Calculated properties

In$_{2}$S$_{3}$ [P2$_{1}$/m, monoclinic] | DFT-r2SCAN | energy above the convex hull: 35 meV/atom | cohesive energy E$_{c}$: 3.46 eV atom⁻¹ | mass density: 4.26 g/cm^3; vs measured: In2S3 (I41/amd): cohesive energy = 3.45 eV per atom (heats of formation), density = 4.63 g/cm³
WMo$_{6}$Cr [P4/mmm, tetragonal] | DFT-r2SCAN | 450 nm reflectance: 59 % | 550 nm reflectance: 60 % | 633 nm reflectance: 58 % | 650 nm reflectance: 58 %
Ca$_{2}$ZrVO$_{6}$ [P2$_{1}$/c, monoclinic] | r2SCAN+U shifted to the HSE06 gap | static index of refraction (electronic only): 2.15 | high-frequency dielectric constant: 4.61 | refractive index at a wavelength of 589 nm: 2.25 | birefringence in the long-wavelength limit: 0.060 | birefringence value (Δn) at λ = 589 nm: 0.071 | optical absorption edge at 1 μm⁻¹ (direct transitions only): 2.74 eV
K$_{2}$NaNpCl$_{6}$ [P2$_{1}$/c, monoclinic] | r2SCAN+U | E$_{VBM}$ − E$_{VBM}$(opposite spin): 2.41 eV | E$_{CBM}$(opposite spin) − E$_{CBM}$: 0.78 eV
Y$_{3}$RhIr$_{2}$Al$_{2}$Sn [Amm2, orthorhombic] | DFT-r2SCAN | imaginary part of the dielectric constant due to interband transitions at 3 eV: 16 | imaginary part of the dielectric constant due to interband transitions at 5 eV: 8.6
C17H22O5S [P1] | r2SCAN+rVV10 | closest C–H contact distance: 1.08 Å | closest C–O contact distance: 1.21 Å | nearest-neighbour C–C distance: 1.39 Å | closest C–S contact distance: 1.83 Å
CsKZrSe3 [C2/c] | DFT-HSE06 | calculated energy gap: 2.4 eV
BiMn2SnO6 [P1] | r2SCAN+U | elastic constant C$_{45}$: -1.5 GPa | elastic constant C$_{46}$: 15.1 GPa | elastic constant C$_{56}$: 0.5 GPa
PdCu$_{4}$Ge [C2/m, monoclinic] | DFT-r2SCAN | closest Cu–Ge contact distance: 2.50 Å | nearest-neighbour Cu–Cu distance: 2.53 Å | closest Pd–Ge contact distance: 2.55 Å
Au$_{3}$GaAl$_{2}$ [P2$_{1}$/m, monoclinic] | DFT-r2SCAN | electronic density of states at the Fermi level N(E$_{F}$): 0.23 per eV per atom
MgPd7Pt4 [P-1] | DFT-r2SCAN | average net Bader charge per Mg atom: 1.63 e | average net Bader charge per Pd atom: -0.10 e | average net Bader charge per Pt atom: -0.23 e
Pd$_{7}$InSb$_{2}$P$_{2}$ [I4/mmm, tetragonal] | DFT-r2SCAN | calculated E$_{gap}$ with SO coupling: 0.00 eV
SrCuGa [P2$_{1}$3, cubic] | DFT-r2SCAN | average net Bader charge per Sr atom: 1.34 e | average net Bader charge per Cu atom: -0.79 e | average net Bader charge per Ga atom: -0.55 e
Fr$_{2}$VCl$_{5}$ [P4/mmm, tetragonal] | r2SCAN+U+rVV10 shifted to the HSE06 gap | index of refraction at 589 nm for light polarized perpendicular to the c-axis: 1.77 | refractive index along the c axis at 589 nm: 1.71
CeAg3Cl8 [R-3m] | DFT-HSE06 | calculated bandgap E$_{g}$ for a single spin orientation: 1.92 eV
LaMg$_{2}$Ru [Cmcm, orthorhombic] | DFT-r2SCAN | formation energy: -0.2 eV atom⁻¹